formula & symmetry & case & method & result \\
\hline
Cu5Nb & F-43m & - & r²SCAN & volumetric mass density 8.993 g/cm³; average distance from each atom to its closest neighbor 2.507 Å; cell parameter a 6.719 Å; average Nb-site bond length (16 nearest neighbors) 2.817 Å \\
BaIr & R-3m & at 6 GPa & r²SCAN & volumetric mass density 10.46 g/cm³; average distance from each atom to its closest neighbor 2.861 Å; d_min(Ir–first shell) 2.558 Å; longest Ir bond length in the first coordination shell 2.558 Å; dilatation ΔV/V -28.72 % \\